DFT results

rev-vdW-DF2 predicts that the O-transfer step from adsorbed PtO2 to the Pt(111) surface, PtO2* → PtO* + O* has a Pt-O bond length in the transition state (breaking bond) of 2.73 Å, an imaginary frequency of the transition state (magnitude, rigid slab) of 194 cm⁻¹, a Bader charge on the adsorbate in the transition state (net) of -0.92 e and a ZPE correction to Ea,fwd of -0.03 eV.